Calculated properties

Within HISS, triclinic C10H12N4O5Te (P1) (remark: doubtful) is found to have a hole conductivity effective mass (directional harmonic mean) of 4.991 m0. Within rev-vdW-DF2, triclinic Ta2O5 (P-1) (at the lattice parameters of V2O5) (remark: doubtful) is found to have a hole conductivity effective mass (directional harmonic mean) of 1.761 m0. Within PBEsol, orthorhombic InAl3As3Sb (Amm2) is found to have a hole conductivity effective mass (directional harmonic mean) of 0.158 m0. Within r²SCAN+rVV10, tetragonal Mg2AgAlTe4 (I-42m) (ε_biax = -1.5% in the (100) plane, all other strains zero) is found to have a hole conductivity effective mass (directional harmonic mean) of 0.466 m0, a total energy per atom referenced to zero strain of 4.337 meV atom⁻¹ and an average in-plane stress (σ_xx + σ_yy)/2 (tensile > 0) of -1.491 GPa. Within PBEsol, hexagonal LiBiO2 (P6_3/mmc) is found to have a hole conductivity effective mass (directional harmonic mean) of 1.573 m0, a single-crystal elastic constant C11 of 127.7 GPa, a single-crystal elastic constant C12 of 56.36 GPa, a single-crystal elastic constant C13 of 58.93 GPa and a single-crystal elastic constant C33 of 180.4 GPa. Within PBEsol, cubic NaAg3HfTe4 (P-43m) is found to have a hole conductivity effective mass (directional harmonic mean) of 0.458 m0, a Hill-averaged shear modulus G_H of 5.23 GPa, an aggregate Young's modulus Y (VRH) of 14.89 GPa, a single-crystal elastic constant C11 of 47.69 GPa and a single-crystal elastic constant C12 of 25.57 GPa. Within mBJ, orthorhombic Cs4Ag2AsSb (Amm2) is found to have a hole conductivity effective mass (directional harmonic mean) of 1.753 m0. Within PBEsol, triclinic Cu3AgNb4O12 (P1) (remark: doubtful) is found to have a hole conductivity effective mass (directional harmonic mean) of 2.803 m0. Within HLE17, trigonal Mg5ZnSe3Te3 (P3m1) is found to have a hole conductivity effective mass (directional harmonic mean) of 0.576 m0. Lu2S3 (Pnma) (+1% uniaxial strain along [001]) was studied in PBEsol, where its hole conductivity effective mass (directional harmonic mean) equals 0.517 m0, its total energy per atom referenced to zero strain equals 0.437 meV atom⁻¹ and its applied uniaxial stress (σ > 0 for tension) equals 0.830 GPa. orthorhombic YTaO4 (Cmc2_1) was studied in BEEF-vdW (remark: doubtful), where its hole conductivity effective mass (directional harmonic mean) equals 2.179 m0. Within r²SCAN+D3(BJ), triclinic In4Bi2Se9 (P-1) (remark: doubtful) is found to have a hole conductivity effective mass (directional harmonic mean) of 0.503 m0. orthorhombic Cs2ZnClI3 (Immm) (at the lattice parameters of Cs2CdClI3) was studied in rSCAN, where its hole conductivity effective mass (directional harmonic mean) equals 3.822 m0. Within PBEsol, WMoO6 (P3m1) is found to have a hole conductivity effective mass (directional harmonic mean) of 1.921 m0. Within HSE06, triclinic NiTa2Cl12 (P-1) (remark: doubtful) is found to have a hole conductivity effective mass (directional harmonic mean) of 1.183 m0. monoclinic Na2ScAsSe2S2 (P2/m) was studied in r2SCAN, where its hole conductivity effective mass (directional harmonic mean) equals 0.409 m0.